Simulation summary

formula & space group & system & functional & result & experiment \\
\hline
orthorhombic PtK$_{2}$Se$_{2}$ & No. 71 & - & r2SCAN+rVV10 & magnetic moment 0.00 μB per atom & - \\
tetragonal NiTe$_{4}$ & No. 119 & - & r2SCAN+rVV10 & volume per atom 32.0 Å³ per atom & - \\
cubic AuLi$_{2}$Sb & No. 216 & - & r²SCAN & volumetric mass density 7.85 g/cc; formation energy ΔE$_{cp}$ relative to the most competing phases 5 meV atom⁻¹; energy of cohesion 2.86 eV atom⁻¹; electronic DOS g(E$_{F}$) 0.05 per eV per atom & - \\
tetragonal Sn$_{2}$Mg$_{2}$Ba & No. 129 & - & r2SCAN+rVV10 & calculated band-gap energy 0.00 eV & - \\
tetragonal Mg$_{4}$CaGe$_{3}$ & No. 123 & - & r²SCAN & volumetric mass density 3.37 g/cc; formation energy ΔE$_{cp}$ relative to the most competing phases 37 meV atom⁻¹; energy of cohesion 2.99 eV atom⁻¹; electronic DOS g(E$_{F}$) 0.17 per eV per atom & - \\
TlReO4 & I41/amd & - & r²SCAN & volumetric mass density 6.02 g/cc; formation energy ΔE$_{cp}$ relative to the most competing phases 32 meV atom⁻¹; energy of cohesion 5.13 eV atom⁻¹ & TlReO4 (phase not stated): density 6.89 g/cm³ \\
cubic NaB$_{6}$ & No. 221 & - & PBEsol, at 300 K with vibrations & atomic volume at room temperature with phonon contributions (PBEsol) 10.34 Å³ per atom & - \\
tetragonal Rh$_{2}$KP$_{2}$ & No. 139 & - & r2SCAN, for the best-conducting or the mean polarisation & lowest plasmon energy (best-conducting or mean polarization) 14.08 eV & - \\
monoclinic Sn$_{9}$CdSb$_{2}$O$_{24}$ & No. 3 & - & DD-r2SCANH with spin-orbit coupling & calculated band-gap energy 3.57 eV & - \\
cubic MoZr & No. 221 & - & r²SCAN & E$_{form}$ 0.12 eV atom⁻¹ & - \\
tetragonal Cs$_2$ZnSiO$_4$ & I$\bar{4}$, tetragonal & - & LDA & E$_{form}$ -2.38 eV atom⁻¹ & - \\
tetragonal ordered Cs$_{0.25}$Rb$_{0.25}$Li$_{0.5}$Cl & No. 99 & - & r2SCAN+rVV10 & volumetric mass density 2.93 g/cc; formation energy ΔE$_{cp}$ relative to the most competing phases 7 meV atom⁻¹; energy of cohesion 3.48 eV atom⁻¹ & - \\
hexagonal AuBaSi & No. 187 & pair: Au Si & a learned potential & minimum ΔE$_{swap}$ for one atom pair (MLIP energies and geometries, no DFT relaxation) -0.19 eV; machine-learned potential energy difference, lowest competing ordering minus the given structure, in cells relaxed by that potential and not by DFT (smallest cells, or any size if clearly below that structure) -18 meV atom⁻¹ & - \\
tetragonal Al$_{2}$ZnLi & No. 123 & - & PBEsol & volumetric mass density 3.45 g/cc; electronic DOS g(E$_{F}$) 0.29 per eV per atom & - \\
orthorhombic Ag$_{3}$RbSeBr$_{2}$ & No. 67 & - & r²SCAN & magnetic moment 0.00 μB per atom & - \\
triclinic ZnP$_{3}$S$_{3}$ & No. 2 & - & HSE06 & calculated band-gap energy 1.64 eV & - \\
hexagonal RhOs & No. 187 & - & r²SCAN & volume per atom 13.8 Å³ per atom & - \\
tetragonal RhThSi & No. 109 & - & r²SCAN & volume per atom 20.8 Å³ per atom & - \\
monoclinic SnCs$_{2}$Se$_{3}$ & No. 12 & - & r2SCAN, of the electrons alone & n$_{max}$ − n$_{min}$ 0.150; refractive index 2.003 & - \\
monoclinic Ga$_{2}$TlCl$_{7}$ & No. 5 & - & r²SCAN & magnetic moment 0.00 μB per atom & - \\
TiNF & Pbcm & - & r2SCAN+rVV10 & E$_{form}$ -2.56 eV atom⁻¹ & - \\
hexagonal BeLi$_{6}$GeSi & No. 187 & - & r²SCAN & E$_{form}$ -0.25 eV atom⁻¹ & - \\
K2TiF6 & P-3m1 & - & r2SCAN+rVV10 & volumetric mass density 3.17 g/cc; formation energy ΔE$_{cp}$ relative to the most competing phases -83 meV atom⁻¹; energy of cohesion 4.92 eV atom⁻¹ & density 3.012 g/cm³ (trigonal) \\
tetragonal AlNaSe$_{2}$ & No. 140 & - & r²SCAN & high-frequency dielectric constant 5.08 & - \\